a-SiO2 slab with 4.1 surface OH per nm², (cyclopentadienyl)trimethoxohafnium adsorbed on a full inhibitor layer of bis(dimethylamino)dimethylsilane (bound by SiMe2(NMe2)2 + H* → SiC4H12N* + C2H7N; 2.1 per nm²), less one molecule per cell,, in-plane cell area 1.45 nm², pressure of the gas 10 Pa by transition-state theory on optB88-vdW//r²SCAN+rVV10 (remark: not checked against measurements; one patch of a glass that a learned potential made; the reference layer relaxed to a lower form; the slab has a lower form; with estimated vibrations) -> common logarithm of the fraction of sites occupied by the intact molecule at equilibrium at 250 °C, disregarding reactions -4.2
bare Ru(0001), trichloro(propyl)silane adsorbed, 1.01 nm² cell, gas at 10 Pa by transition-state theory on r²SCAN+rVV10 -> common logarithm of the fraction of sites occupied by the intact molecule at equilibrium at 250 °C, disregarding reactions -3.4